Simulation summary

Y4IrSn3 (Pmm2)
functional: r²SCAN
reflectance at a wavelength of 450 nm: 43 %
reflectance at a wavelength of 550 nm: 42 %
reflectance at a wavelength of 633 nm: 48 %
reflectance at a wavelength of 650 nm: 50 %

trigonal AgAlZn (No. 156)
functional: r²SCAN
reflectance at a wavelength of 450 nm: 81 %
reflectance at a wavelength of 550 nm: 79 %
reflectance at a wavelength of 633 nm: 80 %
reflectance at a wavelength of 650 nm: 80 %

Hf3Ni2RhAl3 (P-62m)
functional: r²SCAN
reflectance at a wavelength of 450 nm: 54 %
reflectance at a wavelength of 550 nm: 57 %
reflectance at a wavelength of 633 nm: 55 %
reflectance at a wavelength of 650 nm: 54 %

orthorhombic LaNi<sub>6</sub>Zn<sub>6</sub> (No. 71)
functional: r²SCAN
reflectance at a wavelength of 450 nm: 53 %
reflectance at a wavelength of 550 nm: 60 %
reflectance at a wavelength of 633 nm: 67 %
reflectance at a wavelength of 650 nm: 68 %

tetragonal AlSn<sub>3</sub>Zr<sub>12</sub> (No. 123)
functional: r²SCAN
reflectance at a wavelength of 450 nm: 55 %
reflectance at a wavelength of 550 nm: 52 %
reflectance at a wavelength of 633 nm: 53 %
reflectance at a wavelength of 650 nm: 55 %

monoclinic CScZr (No. 12)
functional: r²SCAN
reflectance at a wavelength of 450 nm: 30 %
reflectance at a wavelength of 550 nm: 35 %
reflectance at a wavelength of 633 nm: 40 %
reflectance at a wavelength of 650 nm: 42 %

tetragonal Ga<sub>4</sub>MgSr<sub>5</sub> (No. 123)
functional: r²SCAN
reflectance at a wavelength of 450 nm: 59 %
reflectance at a wavelength of 550 nm: 63 %
reflectance at a wavelength of 633 nm: 64 %
reflectance at a wavelength of 650 nm: 64 %

cubic AgCaZn<sub>4</sub> (No. 216)
functional: r²SCAN
reflectance at a wavelength of 450 nm: 67 %
reflectance at a wavelength of 550 nm: 70 %
reflectance at a wavelength of 633 nm: 72 %
reflectance at a wavelength of 650 nm: 71 %

Zr4PdAl (I422)
functional: r²SCAN
reflectance at a wavelength of 450 nm: 56 %
reflectance at a wavelength of 550 nm: 58 %
reflectance at a wavelength of 633 nm: 59 %
reflectance at a wavelength of 650 nm: 60 %

tetragonal AgIn<sub>4</sub>Sc<sub>5</sub> (No. 123)
functional: r²SCAN
reflectance at a wavelength of 450 nm: 51 %
reflectance at a wavelength of 550 nm: 49 %
reflectance at a wavelength of 633 nm: 48 %
reflectance at a wavelength of 650 nm: 48 %

orthorhombic Ir<sub>5</sub>NbZr<sub>6</sub> (No. 65)
functional: r²SCAN
reflectance at a wavelength of 450 nm: 54 %
reflectance at a wavelength of 550 nm: 58 %
reflectance at a wavelength of 633 nm: 60 %
reflectance at a wavelength of 650 nm: 61 %

LaNiPtAl2 (P4/nmm)
functional: r²SCAN
reflectance at a wavelength of 450 nm: 50 %
reflectance at a wavelength of 550 nm: 54 %
reflectance at a wavelength of 633 nm: 61 %
reflectance at a wavelength of 650 nm: 61 %

BaAgAs (P-6m2)
functional: r²SCAN+rVV10
reflectance at a wavelength of 450 nm: 37 %
reflectance at a wavelength of 550 nm: 52 %
reflectance at a wavelength of 633 nm: 43 %
reflectance at a wavelength of 650 nm: 42 %

tetragonal BaY<sub>4</sub>Zn<sub>5</sub> (No. 123)
functional: r²SCAN
reflectance at a wavelength of 450 nm: 50 %
reflectance at a wavelength of 550 nm: 50 %
reflectance at a wavelength of 633 nm: 52 %
reflectance at a wavelength of 650 nm: 51 %

tetragonal NbSbTa<sub>2</sub> (No. 131)
functional: r²SCAN
reflectance at a wavelength of 450 nm: 57 %
reflectance at a wavelength of 550 nm: 54 %
reflectance at a wavelength of 633 nm: 54 %
reflectance at a wavelength of 650 nm: 55 %

orthorhombic Al<sub>8</sub>Y<sub>3</sub>Zn<sub>3</sub> (No. 71)
functional: r²SCAN
reflectance at a wavelength of 450 nm: 62 %
reflectance at a wavelength of 550 nm: 62 %
reflectance at a wavelength of 633 nm: 60 %
reflectance at a wavelength of 650 nm: 60 %

tetragonal Cr<sub>2</sub>GeNi<sub>9</sub> (No. 123)
functional: r²SCAN
reflectance at a wavelength of 450 nm: 60 %
reflectance at a wavelength of 550 nm: 65 %
reflectance at a wavelength of 633 nm: 67 %
reflectance at a wavelength of 650 nm: 67 %

tetragonal La<sub>2</sub>MgP<sub>3</sub>Pd<sub>4</sub> (No. 115)
functional: r²SCAN
reflectance at a wavelength of 450 nm: 44 %
reflectance at a wavelength of 550 nm: 41 %
reflectance at a wavelength of 633 nm: 46 %
reflectance at a wavelength of 650 nm: 47 %

Nb4C2AsS (P-6m2)
functional: r²SCAN
reflectance at a wavelength of 450 nm: 43 %
reflectance at a wavelength of 550 nm: 53 %
reflectance at a wavelength of 633 nm: 58 %
reflectance at a wavelength of 650 nm: 58 %

CsCl-type ZnZr
functional: r²SCAN
reflectance at a wavelength of 450 nm: 51 %
reflectance at a wavelength of 550 nm: 58 %
reflectance at a wavelength of 633 nm: 57 %
reflectance at a wavelength of 650 nm: 55 %

tetragonal PdRu<sub>5</sub>V<sub>4</sub> (No. 123)
functional: r²SCAN
reflectance at a wavelength of 450 nm: 65 %
reflectance at a wavelength of 550 nm: 63 %
reflectance at a wavelength of 633 nm: 64 %
reflectance at a wavelength of 650 nm: 64 %

La2CuAu (Amm2)
functional: r²SCAN
reflectance at a wavelength of 450 nm: 41 %
reflectance at a wavelength of 550 nm: 59 %
reflectance at a wavelength of 633 nm: 64 %
reflectance at a wavelength of 650 nm: 64 %

tetragonal Mn<sub>3</sub>RuTi<sub>4</sub> (No. 123)
functional: r²SCAN
reflectance at a wavelength of 450 nm: 50 %
reflectance at a wavelength of 550 nm: 50 %
reflectance at a wavelength of 633 nm: 51 %
reflectance at a wavelength of 650 nm: 51 %

LaGaAl2 (Cmcm)
functional: r²SCAN
reflectance at a wavelength of 450 nm: 61 %
reflectance at a wavelength of 550 nm: 63 %
reflectance at a wavelength of 633 nm: 65 %
reflectance at a wavelength of 650 nm: 65 %

orthorhombic AlGe<sub>3</sub>Zr<sub>2</sub> (No. 38)
functional: r²SCAN
reflectance at a wavelength of 450 nm: 52 %
reflectance at a wavelength of 550 nm: 52 %
reflectance at a wavelength of 633 nm: 50 %
reflectance at a wavelength of 650 nm: 50 %

cubic Al<sub>3</sub>CaFe (No. 221)
functional: r²SCAN
reflectance at a wavelength of 450 nm: 49 %
reflectance at a wavelength of 550 nm: 46 %
reflectance at a wavelength of 633 nm: 45 %
reflectance at a wavelength of 650 nm: 44 %

Ni2PtSn (Fm-3m)
functional: r²SCAN
reflectance at a wavelength of 450 nm: 38 %
reflectance at a wavelength of 550 nm: 55 %
reflectance at a wavelength of 633 nm: 59 %
reflectance at a wavelength of 650 nm: 59 %

orthorhombic AuNNb<sub>3</sub> (No. 63)
functional: r²SCAN
reflectance at a wavelength of 450 nm: 55 %
reflectance at a wavelength of 550 nm: 56 %
reflectance at a wavelength of 633 nm: 56 %
reflectance at a wavelength of 650 nm: 57 %

ZrNiCuGa (F-43m)
functional: r²SCAN
reflectance at a wavelength of 450 nm: 44 %
reflectance at a wavelength of 550 nm: 41 %
reflectance at a wavelength of 633 nm: 48 %
reflectance at a wavelength of 650 nm: 49 %

orthorhombic BaHfNiS<sub>3</sub> (No. 63)
functional: r²SCAN
reflectance at a wavelength of 450 nm: 34 %
reflectance at a wavelength of 550 nm: 39 %
reflectance at a wavelength of 633 nm: 38 %
reflectance at a wavelength of 650 nm: 37 %

tetragonal Cu<sub>4</sub>LaSb<sub>3</sub> (No. 123)
functional: r²SCAN
reflectance at a wavelength of 450 nm: 56 %
reflectance at a wavelength of 550 nm: 54 %
reflectance at a wavelength of 633 nm: 53 %
reflectance at a wavelength of 650 nm: 53 %

tetragonal Cu<sub>3</sub>Ga<sub>5</sub>Y<sub>2</sub> (No. 115)
functional: r²SCAN
reflectance at a wavelength of 450 nm: 48 %
reflectance at a wavelength of 550 nm: 52 %
reflectance at a wavelength of 633 nm: 54 %
reflectance at a wavelength of 650 nm: 54 %